DFT results

| Crystal | Space group | Case | Method | Remark | Result |
|---|---|---|---|---|---|
| Zr4NbN5 | Immm | - | GGA-PBEsol | - | average DOS within approximately ±0.2 eV of the Fermi level 0.371 states/eV per atom |
| dyscrasite (Ag3Sb) | Pmm2 | uniaxially strained by +0.8% along [100] | r²SCAN | - | average DOS within approximately ±0.2 eV of the Fermi level 0.279 states/eV per atom; avg. Fermi velocity v_F 8.982 10⁵ m/s; strain energy per atom 0.217 meV atom⁻¹; σ (uniaxial, tension positive) 0.385 GPa |
| cubic TiNi2Zn | Fm-3m | - | r²SCAN | - | average DOS within approximately ±0.2 eV of the Fermi level 0.704 states/eV per atom; avg. Fermi velocity v_F 3.788 10⁵ m/s |
| tetragonal KCo2SbAs | I4mm | under uniaxial strain of -2.25% in the [001] direction, other dimensions fixed | DFT-LDA | - | average DOS within approximately ±0.2 eV of the Fermi level 0.434 states/eV per atom |
| trigonal CSi3 | P-3m1 | - | GGA-PBE | - | average DOS within approximately ±0.2 eV of the Fermi level 0.172 states/eV per atom |
| cubic RbW2O6 | Fm-3m | (001) plane strained biaxially by +3% | vdW-DF-cx | - | average DOS within approximately ±0.2 eV of the Fermi level 0.158 states/eV per atom; strain energy per atom 39.71 meV atom⁻¹; average in-plane stress (tensile positive) 14.99 GPa |
| orthorhombic LiZr2NiIn | Cmmm | - | SCAN | - | average DOS within approximately ±0.2 eV of the Fermi level 0.775 states/eV per atom |
| orthorhombic ScZrTaV | Pmm2 | (001) plane strained biaxially by +1.5% | GGA-PBEsol | - | average DOS within approximately ±0.2 eV of the Fermi level 1.138 states/eV per atom; avg. Fermi velocity v_F 3.030 10⁵ m/s; strain energy per atom 4.933 meV atom⁻¹; average in-plane stress (tensile positive) 2.779 GPa |
| NbWS2Se2 | P-6m2 | +1% biaxial strain in the (0001) plane | PBE+D3(BJ) | - | average DOS within approximately ±0.2 eV of the Fermi level 0.451 states/eV per atom; strain energy per atom 2.479 meV atom⁻¹; average in-plane stress (tensile positive) 2.258 GPa |
| hexagonal PbInNH2 | P-6m2 | lattice fixed to that of CaInNH2 | rev-vdW-DF2 | doubtful | average DOS within approximately ±0.2 eV of the Fermi level 0.115 states/eV per atom |
| rhombohedral CaZrPd4Bi2 | R-3m | under 8 GPa | GGA-PBE | - | average DOS within approximately ±0.2 eV of the Fermi level 0.266 states/eV per atom |
| rhombohedral Hf2Ta2NbC5 | R-3m | (0001) in-plane biaxial strain of +2%, no out-of-plane cell relaxation | rSCAN | - | average DOS within approximately ±0.2 eV of the Fermi level 0.245 states/eV per atom |
| tetragonal lithium nickel oxide | P4/mmm | (110) in-plane biaxial strain of +1.5%, no out-of-plane cell relaxation | GGA-PBE | - | average DOS within approximately ±0.2 eV of the Fermi level 0.730 states/eV per atom; avg. Fermi velocity v_F 3.355 10⁵ m/s; near-E_F spin polarization -14.80 %; largest atomic spin magnetic moment 0.195 μB; strain energy per atom 4.345 meV atom⁻¹ |
| Ba2Sn2Se3Te3 | P-6m2 | at 2 GPa | GGA-PBEsol | doubtful | average DOS within approximately ±0.2 eV of the Fermi level 0.345 states/eV per atom |
| Sr2TiNbO6 | P4/mmm | -3% biaxial strain in the (001) plane, other dimensions held | GGA-PBE | - | average DOS within approximately ±0.2 eV of the Fermi level 0.185 states/eV per atom; strain energy per atom 34.52 meV atom⁻¹; average in-plane stress (tensile positive) -15.38 GPa |
| SrSnPb2 | P4/mmm | at 1.5 GPa | DFT-LDA | doubtful | average DOS within approximately ±0.2 eV of the Fermi level 0.376 states/eV per atom; avg. Fermi velocity v_F 4.714 10⁵ m/s |
| fluorite-type cobalt disilicide | Fm-3m | (001) in-plane biaxial strain of +3%, no out-of-plane cell relaxation | GGA-PBEsol | - | average DOS within approximately ±0.2 eV of the Fermi level 0.372 states/eV per atom; avg. Fermi velocity v_F 7.002 10⁵ m/s; strain energy per atom 27.11 meV atom⁻¹; average in-plane stress (tensile positive) 10.91 GPa |
| L12 ScAl3 | Pm-3m | - | r²SCAN | - | average DOS within approximately ±0.2 eV of the Fermi level 0.288 states/eV per atom; avg. Fermi velocity v_F 8.158 10⁵ m/s |
| L10 VIr | P4/mmm | (001) plane strained biaxially by +0.75% | GGA-PBEsol | - | average DOS within approximately ±0.2 eV of the Fermi level 1.083 states/eV per atom; avg. Fermi velocity v_F 4.380 10⁵ m/s; strain energy per atom 1.640 meV atom⁻¹; average in-plane stress (tensile positive) 3.130 GPa |
| PdCo3 | R-3m | -0.75% biaxial strain in the (0001) plane | rSCAN | - | average DOS within approximately ±0.2 eV of the Fermi level 0.913 states/eV per atom; avg. Fermi velocity v_F 3.386 10⁵ m/s; near-E_F spin polarization -69.51 %; largest atomic spin magnetic moment 1.995 μB |
| tetragonal ordered Hf0.8Zr0.2N | I4/mmm | (001) plane strained biaxially by -1% | DFT-LDA | - | average DOS within approximately ±0.2 eV of the Fermi level 0.291 states/eV per atom; strain energy per atom 5.541 meV atom⁻¹; average in-plane stress (tensile positive) -7.933 GPa |
| hexagonal ordered NiAs0.5Sb0.5 | P-6m2 | under 2 GPa | SCAN | - | average DOS within approximately ±0.2 eV of the Fermi level 0.426 states/eV per atom; avg. Fermi velocity v_F 6.681 10⁵ m/s |
| hcp Rh | P63/mmc | +0.8% uniaxial strain along [11-20] | SCAN | - | average DOS within approximately ±0.2 eV of the Fermi level 1.651 states/eV per atom |
| orthorhombic ordered RuGe0.5Si0.5 | Pmn21 | - | GGA-PBEsol | - | average DOS within approximately ±0.2 eV of the Fermi level 0.705 states/eV per atom |